| Crystal | System | Method | Remark | Mean initial-state O 1s binding-energy shift (relative to the mean line inside the amorphous SiO2 on the channel's upper face) [eV] | Lowest initial-state O 1s binding-energy shift (relative to the mean line inside the amorphous SiO2 on the channel's upper face) [eV] | Highest initial-state O 1s binding-energy shift (relative to the mean line inside the amorphous SiO2 on the channel's upper face) [eV] |
|---|---|---|---|---|---|---|
| film of HfO₂ on SiO₂-covered Si(110) | model's 6 O atoms bonded to two Hf in the amorphous HfO2 in a stack | PBEsol on HSE06 geometries | atoms' shifts narrowly missed their lab check; one small model of the interface; includes this model's interface dipole | -0.93 | -1.41 | -0.73 |